First-principles data

According to HSE06+D3, Na2ZnS2 (#72) has an E_f of -1.2 eV/atom.
At the r²SCAN level, NaVWO6 (Cc) shows an E_f of -2.4 eV/atom.
According to r2SCAN+rVV10, BaPb2Br2F4 (#139) has an E_f of -2.7 eV/atom.
According to r2SCAN+D4, Pt2GaRhTe2 (R3m) has an E_f of -0.4 eV/atom.
According to r²SCAN, PbC4O4 (lead(II) squarate) (#123) has an E_f of -0.6 eV/atom.
At the r2SCAN+rVV10 level, Ba2ReO5(CN) (#6) shows an E_f of -2.0 eV/atom.
At the GGA-PBE level, YRuRhB2 (#43) shows an E_f of -0.6 eV/atom.
According to r²SCAN, V7Pt (#139) has an E_f of -0.3 eV/atom.
At the r2SCAN+rVV10 level, NbOCl2 (niobium(IV) oxychloride) (#70) shows an E_f of -2.1 eV/atom. In experiments on NbOCl2 (C2), the formation enthalpy is -185.1 kcal/mol (298 K).
At the r²SCAN level, AlAsO4 (aluminum orthoarsenate) (#82) shows an E_f of -2.2 eV/atom. In experiments on AlAsO4 (P3121), the formation enthalpy is -1431.1 kJ/mol, or -2.4721 eV/atom (298.15 K).
At the r2SCAN+rVV10 level, PClO3 (P21) shows an E_f of -1.4 eV/atom.
At the r2SCAN+rVV10 level, AgAu3Se2 (#166) shows an E_f of 0.0 eV/atom.
According to r²SCAN, Li3Ti2GeB3O12 (I-4) has an E_f of -2.6 eV/atom.
At the r²SCAN level, Ca2ZnAl3 (#166) shows an E_f of -0.3 eV/atom.
According to r²SCAN, Ca2HgSi (#225) has an E_f of -0.5 eV/atom.
At the r²SCAN level, La2NBr3 (#72) shows an E_f of -2.2 eV/atom.
According to HSE, KMgSb (#129) has an E_f of -0.7 eV/atom.
According to HSE, TlCdBO3 (P213) has an E_f of -1.6 eV/atom.
At the r²SCAN level, ThNi2Zn3 (P6/mmm) shows an E_f of -0.4 eV/atom.
At the r2SCAN+rVV10 level, K2HfSe3 (C2/c) shows an E_f of -1.5 eV/atom.
According to GGA-PBEsol, NaSbTe2 (#166) has an E_f of -0.4 eV/atom.
At the r²SCAN level, CdSiP2 (cadmium silicon diphosphide) (#122) shows an E_f of -0.3 eV/atom. Experiment gives it a formation enthalpy of -108.8 kJ/mol.
According to r2SCAN+rVV10, YbBi2 (#139) has an E_f of -0.6 eV/atom.
At the GGA-PBE level, LaThH8 (#123) shows an E_f of -0.2 eV/atom.
At the r²SCAN level, HfNb2BiH (Ama2) shows an E_f of -0.1 eV/atom.
According to r2SCAN+rVV10, La2ThB6C3 (R-3m) has an E_f of -0.5 eV/atom.
At the LDA level, AgSnSb3Te3 (#160) shows an E_f of -0.1 eV/atom.
According to r²SCAN, CaSc5Al4 (P4/mmm) has an E_f of -0.3 eV/atom.
According to r²SCAN, Lu2Au (#62) has an E_f of -0.7 eV/atom.
At the r2SCAN+rVV10 level, Hg3In2Se5I2 (#1) shows an E_f of -0.4 eV/atom.
According to r2SCAN+rVV10, HgWO4 (mercuric tungstate) (#13) has an E_f of -1.7 eV/atom. As measured, HgWO4 (C2/c) has a formation enthalpy of -937 kJ/mol (298 K).
At the r²SCAN level, YAl2B2 (#139) shows an E_f of -0.3 eV/atom.